{"formula": "NbNiSi", "sg": "F-43m, #216", "xc": "r2SCAN", "remark": "doubtful", "density of states N(E) averaged over approximately EF ± 0.4 eV [states/eV per atom]": 0.791}
{"formula": "Na2BrF", "sg": "P4/mmm, #123", "xc": "revPBE", "average volume per atom [Å³/atom]": 23}
{"formula": "Sr4HfNb3O12", "sg": "P-1", "xc": "SevenNet-0 (machine-learned potential)", "formation energy from the elements [eV per atom]": -2.9}
{"formula": "manganese thiogallate (MnGa2S4)", "sg": "I-4, #82", "case": "point defect Vac_{Ga}× (site 2 of 2), 35-atom cell", "xc": "PBEsol", "total spin moment ms of the cell [μ_B]": 22, "largest on-site spin moment [μ_B]": 4.061}
{"formula": "TiAgAl2", "sg": "P4/mmm", "case": "neutral Al vacancy, 32-atom cell", "xc": "PBEsol", "density of states N(E) averaged over approximately EF ± 0.4 eV [states/eV per atom]": 0.525}
{"formula": "Si3GeC4", "sg": "P-43m", "xc": "CHGNet 0.3.0 (machine-learned potential)", "incompressibility [GPa]": 172}
{"formula": "CaZn2Sb2", "sg": "P-3m1, #164", "case": "point defect Cu_{Zn}, 1 in 12", "xc": "PBE", "substitutional energy [eV]": 0.4}
{"formula": "CoNi2Si6", "sg": "P-3m1", "case": "neutral Co-on-Si antisite (next to 4 Ni), 36-atom cell, from the pure elements", "xc": "MACE-MPA-0 (machine-learned potential)", "formation energy [eV]": -0.1}